Simulation summary

With PBEsol on rescaled r2SCAN geometries, we obtain for a free-standing 3.98 nm thick (0001) film of molybdenum phosphide MoP (P-6m2, no. 187) (25-atomic-layer slab, Mo termination on both surfaces, 300 K, current ∥ [1-100]) (remark: not checked against measurements) a width-normalized ballistic conductance of 31.1 G₀/nm, a ballistic conductance per unit cross-sectional area of 0.611 ×10¹⁵ S/m², a ratio of ballistic conductance per cross-sectional area to that of the bulk of 0.986 and a σ/σ_bulk (same constant τ) of 0.740.
Calculations on the 96 O atoms in amorphous InGaZnO4 (a-InGaZnO4) (defect-free quenched configuration #3) with r²SCAN (remark: not checked against measurements; a learned potential made the glass) yield a SD over atoms of the O 1s chemical shift (initial state) of 0.35 eV, a minimum minus mean O 1s binding energy in the initial-state approximation of -0.73 eV and a highest O 1s binding energy shift from the atoms' average in the initial-state approximation of 1.00 eV.
Calculations on a Si atom (in Br3Si; bonded to 3 Br, and to 3 O and Al of the surface) of reacted SiBr4 (split into Br3Si (on Al and O) and Br (on Al)) on bare α-Al2O3(0001) (coverage 0.73 per nm²) with r2SCAN ΔSCF on r2SCAN+rVV10 geometries (remark: its lab check passed, but had no case like this; other products may be lower) yield a Si 2p3/2 BE (vs. E_vac of the adsorbate-free surface, one-point calibration to experiment) of 108.74 eV.
With ωB97M-V//ωB97X-D3(BJ), we obtain for the gas-phase ion-pair formation e⁻ + As(OEt) → As⁻ + OEt⁺ (rearranged) + e⁻ (remark: not checked against measurements) a 0 K thermochemical threshold energy of 8.16 eV.